We ran PBEsol on W6Ta in Fmmm and found that its average volume per atom is 16 Å³ per atom. We ran HSE06 on Sc2GaN3 in P-3m1 and found that its theoretical direct gap Eg,dir is 3.217 eV. We ran HSE06 on GaSc5N6 in P-6m2 and found that its theoretical bandgap is 2.1 eV. When Sc5C3N in P63mc is calculated with PET-OMat-S (machine-learned potential), the formation enthalpy is -0.7 eV per atom. We ran PET-OMAD-S (machine-learned potential) on MgGaP2C2 in Pmm2 (remark: without LO-TO splitting) and found that its top zone-centre optical mode is 1181 cm^-1. When Fe3Co2Ni in P4/mmm (+3% uniaxial strain along [001]) is calculated with EAM (force field), the average volume per atom is 11 Å³ per atom. We ran PBEsol on Mn3Si (trimanganese silicide) in I4/mmm (at the lattice parameters of Mn3Ga) and found that its magnetic moment is 0.2 μB/atom. We ran PBEsol on CdHgZn2S4 in P3m1 (-3% biaxial strain in the (0001) plane) and found that its electron effective mass m* is 0.09 m0.